Calculated properties

Within r2SCAN+U, Cr1 Cs1 F5 in Immm is found to have a density of 4.00 g/cm³ and an energy above competing phases of 44 meV/atom.
Within GGA-PBE, Br1 Cr1 S1 in P4₂/mmc is found to have a density of 4.13 g/cm³, an energy above competing phases of 46 meV/atom and a cohesive energy of 3.58 eV/atom. Experiment gives Br1 Cr1 S1 (Pmmn) a density of 4.099 g/cm³ (single crystal, 294 K, X-ray density, single-crystal X-ray diffraction).
Sc5Mg3Rh2Cd2 in F-43m was studied in GGA-PBEsol, where its density equals 4.86 g/cm³ and its states at Fermi level equals 0.78 per eV per atom.
Within r²SCAN, Ir1 S2 in P3̄m1 is found to have a density of 8.04 g/cm³, an energy above competing phases of 142 meV/atom, a cohesive energy of 4.72 eV/atom and a states at Fermi level of 0.47 per eV per atom. Measurements on Ir1 S2 (Pnma) find a density of 8.43 g/cm³ (300 K) and a cohesive energy of 4.77 eV per atom.
Within r2SCAN+rVV10, Nb2 P2 Rb2 S11 in P2₁/m is found to have a density of 2.97 g/cm³, an energy above competing phases of -11 meV/atom and a cohesive energy of 4.24 eV/atom.
Within r2SCAN+rVV10, Br6 Rb2 Ta1 in I4/mmm is found to have a density of 4.78 g/cm³, an energy above competing phases of -16 meV/atom and a cohesive energy of 3.61 eV/atom.
O3 Rh1 Sc1 in R3̄ (no spin) was studied in r²SCAN, where its density equals 5.84 g/cm³ and its cohesive energy equals 5.91 eV/atom.
Within r²SCAN, As2 Ba2 Ni1 in Ibam is found to have a density of 5.51 g/cm³, a cohesive energy of 3.85 eV/atom and a states at Fermi level of 0.72 per eV per atom.
Within r²SCAN, Ba1 Pd5 in P6/mmm is found to have a density of 9.58 g/cm³, a cohesive energy of 4.12 eV/atom and a states at Fermi level of 0.91 per eV per atom. In experiments on it, the density is 9.66 g/cm³ (CaCu5 type, X-ray density, X-ray powder diffraction).
I2 Mn1 Ni1 in P3m1 was studied in r2SCAN+rVV10, where its density equals 5.95 g/cm³, its energy above competing phases equals 290 meV/atom and its cohesive energy equals 3.14 eV/atom.
Bi2 O1 S2 in P4/nmm was studied in optB86b-vdW, where its density equals 7.55 g/cm³ and its energy above competing phases equals -5 meV/atom.
Na2 O2 in P6̄2m was studied in r²SCAN, where its density equals 2.69 g/cm³ and its energy above competing phases equals -88 meV/atom. Measurements on Na2 O2 (P-62m) find a density of 2.61 g/cm³.